Computed values

| crystal | space group | system | theory | remark | result |
|---|---|---|---|---|---|
| a-Ga-Zn-O (cation ratio Ga:Zn = 1:5) | - | O atom (bonded to 4 Zn; 3.84 Å from the defect) at an O vacancy (charge +2; the missing O was bonded to 4 Zn; nearest metals Zn at 2.3 Å, Zn at 2.7 Å, Zn at 2.8 Å, Zn at 3.4 Å and Zn at 3.7 Å) | r²SCAN | not checked against measurements; a learned potential made the glass; without the cell's charged background, about 0.2 eV higher per unit of positive charge; with the core hole its sign may differ | initial-state chemical shift of the O 1s binding energy from its mean in the defect-free film 0.18 eV; defect-induced initial-state shift in the O 1s binding energy of the same atom -0.29 eV |
| SiHN(CH₃)₂ on a NiSi(010) surface terminated by both Ni and Si atoms (indexed with b < a < c) | - | - | optB88-vdW//rev-vdW-DF2 | the same calculation in rev-vdW-DF2 missed its lab check | formation energy (gas-phase reference states: CH₄, NH₃, SiH₄, H₂) -0.27 eV |
| Si(001)-(2×1)-Cl surface | - | neutral P atom on Si's site, 2.36 nm² supercell | r2SCAN+rVV10 | this method missed its lab check | segregation energy to the first (top) atomic layer from the 9th (negative = energetically favored) 0.79 eV; energy change on moving the atom from the ninth to the second layer -0.11 eV; ΔE(9→3) between dimer rows, negative when favorable 0.21 eV; third-layer segregation energy under a dimer row, referenced to the ninth layer, negative if favourable -0.16 eV; layer-9-to-layer-4 segregation energy, inter-row position, negative values favour segregation 0.13 eV; energy of the atom in the fourth layer under a dimer row relative to the ninth layer -0.11 eV |
| clean Ru(0001) | - | reaction Ru(acac)2(CO)2 → C12H13O6Ru* + H* (by C-H scission; Ru(acac)2(CO)2 = bis(acetylacetonato)dicarbonylruthenium), surface cell area 1.57 nm² | optB88-vdW//r2SCAN+rVV10 | r2SCAN+rVV10 missed its lab check on barriers; the adsorbed molecule has a nearly broken bond | ETS − EIS, with the adsorbed state as initial state (IS) 0.81 eV |
| interstitial C near the interface of SiO2 on 4H-SiC(1-100) | - | 0.9 Å into the 4H-SiC from interface 1, bonded to 3 C at charge +2, bonded to 3 C + 1 Si at charge -4 | HSE | one site in one model; includes a wider rearrangement of the stack; the defect moves or rebonds away from this site; not converged with the cell's size; an unsure charge correction; this method missed its lab check | thermodynamic charge-state transition energy (-2/-3) measured from the valence band top of amorphous SiO₂ 4.87 eV; trap depth below the conduction band of amorphous SiO₂, -2/-3 transition 2.61 eV |
| surface reaction CH₃C(CH₂)CH₃_ads → CH₃C(CH)CH₃_ads + H_ads on single-crystal Mo(110) | - | - | r2SCAN+rVV10//rev-vdW-DF2 | the same calculation in rev-vdW-DF2 missed its lab check | forward activation barrier from the adsorbed reactant 0.54 eV; transition-state level on the energy profile, with the gas-phase reactant as zero -1.27 eV |
| an O vacancy near the interface of amorphous SiO2 on amorphous InGaZnO4 | - | 5.3 Å into the amorphous InGaZnO4 from interface 2, at a site bonded to 2 In + 2 Zn | r²SCAN | one site in one model; shallow levels aren't counted; a lower structure may be missing | q for E_VBM ≤ EF ≤ E_CBM in a-InGaZnO₄ 2 e |
| gaseous GaEtCl | - | name: chloro(ethyl)gallium | binary-encounter-Bethe (BEB) theory on Hartree-Fock orbitals with an ωB97M-V threshold | not checked against measurements | total electron ionization cross section at 50 eV 11.3 Å²; total electron ionization cross section at 70 eV 11.9 Å²; total electron ionization cross section at 100 eV 11.5 Å²; total electron ionization cross section at 200 eV 9.06 Å²; total electron ionization cross section at 500 eV 5.42 Å²; total electron ionization cross section at 1000 eV 3.35 Å² |
| Ti(NH)I₂* + H* → Ti(NH)I* + HI* on TiN(100) (N/Ti termination) | - | - | r2SCAN+rVV10//rev-vdW-DF2 | the same calculation in rev-vdW-DF2 missed its lab check; only an estimate, as no saddle converged; the top lies below the separated reactants or products | activation barrier with respect to the separately adsorbed reactants 2.19 eV |
| hydroxylated monoclinic ZrO2(-111), with 4.5 bridging OH per nm² | - | reaction [C5H7O2]* + MoO2Cl2 → Cl* + [C5H7O2]MoO2Cl* at a full inhibitor layer of acetylacetone (enol) (bound by Hacac + OH* → C5H7O2* + H2O; 3.0 per nm²), 1.33 nm² cell, gas at 10 Pa | transition-state theory on optB88-vdW//r2SCAN+rVV10 | not checked against measurements; an unconfirmed saddle; the product can fall back, so it assumes a further step that takes 1 s; with estimated vibrations | log10 of the net rate per site in s⁻¹ at 250 °C, for this reaction in the absence of competing ones -10.9; log10 of the net rate per site in s⁻¹ at 400 °C, for this reaction in the absence of competing ones -11.7; log10 of the net rate per site in s⁻¹ at 550 °C, for this reaction in the absence of competing ones -12.2 |
| Ge-I | - | substitutional Cu (Cu_{Ge}), using measured cell parameters, net charge -3 | r²SCAN | - | Ge Bader charge averaged over 4 atoms located 2.3 Å from the center of the defect 0.06 e; Ge Bader charge averaged over 3 atoms located 3.9 Å from the center of the defect -0.01 e; Ge Bader charge averaged over 9 atoms located 4.0 Å from the center of the defect -0.02 e |
| B₄Ti₃ | Immm, #71 | single-crystalline, (110) top surface, I ∥ [11̄0], specularity parameter p = 0 at all surfaces | r2SCAN + a Boltzmann size-effect model | not checked against measurements; its bulk resistivity comes from a calculation that missed its lab check | electrical resistivity as a 5 nm thin film at 295 K 28.5 uOhm cm; electrical resistivity as a 10 nm thin film at 295 K 20.7 uOhm cm; electrical resistivity as a 20 nm thin film at 295 K 16.6 uOhm cm |
| In-Ga-Zn oxide (amorphous, 1:3:2 metal atomic ratio) | - | O atom (neighbours Ga at 1.84 Å (which has 4 O), In at 2.09 Å (5 O), In at 2.16 Å (6 O)), defect-free, melt-quenched sample 3, broadened by 1 eV, energy scale aligned to the experimental peak of ZnO | LAK with a full core hole on r2SCAN geometries | not checked against measurements; a learned potential made the glass | maximum cross-section σ_max of the 1st of 6 O K-edge absorption peaks 0.79 Mb; O K-edge XANES peak height (absolute cross section, 2nd of 6 peaks) 0.78 Mb; σ_abs at the 3rd of 6 O K-edge peaks 0.77 Mb; O K-edge XAS peak cross-section (peak 4 of 6) 0.80 Mb; O K-edge XAS peak cross-section (peak 5 of 6) 0.48 Mb; O K-edge XAS peak cross-section (peak 6 of 6) 0.38 Mb |
| In-Ga-Zn oxide (amorphous, 3:1:2 metal atomic ratio) | - | H atom (neighbours In at 1.74 Å (which has 4 O); nearest O at 2.37 and 2.60 Å) at interstitial H (charge -1; as H on metal; nearest metals In at 1.7 Å, Zn at 2.4 Å, Zn at 2.4 Å, Zn at 2.5 Å and In at 2.8 Å) | HSE06 on r2SCAN geometries | such values missed their lab check, which had only other elements; a learned potential made the glass; usually not the lowest form at this charge | nuclear quadrupole coupling constant C_Q of ²H 0.059 MHz; asymmetry parameter η of the electric field gradient tensor 0.09 |
| gaseous CH2FBr | - | name: bromofluoromethane | ωB97M-V//ωB97X-D3(BJ) | not checked against measurements | adiabatic EA with the anion optimized to a complex of weakly interacting fragments 0.64 eV |
| Si₂₈B₆P₄O₇₅ model of BPSG with three B and two P for every 14 Si | - | reaction P=O + HF → P(F)-OH of one molecule with one P=O bond, lowest obtained in a survey of bonds of the same type | PBE0-D3(BJ) on r2SCAN+rVV10 geometries | the same calculation in r2SCAN+rVV10 missed its lab check on reaction energies; the glass is a bond-switching model | ΔE_rxn (vs. free molecule + empty glass, negative = favourable) -0.46 eV |
| bare C54-TiSi2(001) | - | reaction HfCp2Me2 → Hf(C5H5)Me2* + C5H5* (HfCp2Me2 = bis(cyclopentadienyl)dimethylhafnium), 1.57 nm² cell | r2SCAN+rVV10 | this method missed its lab check on barriers; a lower, reacted state exists; other bonds change too; the saddle may be that of another motion; the slab has a lower form | ETS − EIS, with the adsorbed state as initial state (IS) 0.33 eV |
| entrance-channel complex of Si(CH₃)₃(OCH₃)(g) + Si(NH₂)(OSiH₃)₃(g) → Si(CH₃)₃(NHSi(OSiH₃)₃)(g) + CH₃OH(g) | - | singlet; second reactant: a molecular model of an amino group on oxide; surface modeled: silicon oxynitride | ωB97M-V//ωB97X-D3(BJ) | not checked against measurements | 298 K enthalpy referenced to the isolated reactants -30.8 kJ mol⁻¹ |
| a free-standing (101) film of 8 cation layers cut from polar orthorhombic (Pca21) Hf0.5Zr0.5O2 | - | polar axis c, Hf and Zr in alternate planes, with 1 H2O taken up on each face and 1 × (H⁺ taken off on the positive face and H⁺ added on the negative face) per 37 Å² cell | r2SCAN+rVV10 | not checked against measurements; sensitive to the arrangement of H; the k-mesh can miss a band edge | electron affinity of the P+ face measured from the bulk EC 1.79 eV; electron affinity χ of the negatively poled surface, referenced to the bulk conduction band minimum 2.08 eV |
| the gas-phase reaction Al(Me-amd)(CH3)2 → Al(CH3)3 + CH3NCNCH3 | - | Me-amd: N,N'-dimethylacetamidinate | ωB97M-V//PBE0-D3(BJ) | not checked against measurements | enthalpy change for the reaction at 298 K 268.8 kJ mol⁻¹ |
| CH₂CNH* -> CH₂CN* + H* on δ-Ni₂Si(100) with Ni termination, in the b < a < c setting | - | - | rev-vdW-DF2 | not checked against measurements | ΔE_rxn (species adsorbed separately) 0.06 eV |
| sapphire (Al₂O₃) | - | C–N complex (C_{O}–N_{O}), charge +1, spin 1, about C1 symmetry, nucleus: Al with 4 O at 1.75 to 2.18 Å, 1 N at 1.90 Å and 1 C at 2.02 Å, 2.02 Å from the atom with the most spin | HSE | the ground state is unsure; the sign means little, as η is near 1 | ²⁷Al nuclear quadrupole coupling constant (NQCC) -8.83 MHz; ηQ 0.95 |
| gas-phase bond fission of GeH₄ yielding GeH₃ + H | - | - | CCSD(T)//ωB97X-D3(BJ) | not checked against measurements | bond dissociation energy at 0 K 3.61 eV |
| H_ad–Ti_Mo complex, free-standing 2H-phase MoSe₂ single layer | - | - | HSE | the same atoms are lower as another defect; not checked against measurements | binding energy for neutral defects (energy released on pairing) 1.30 eV |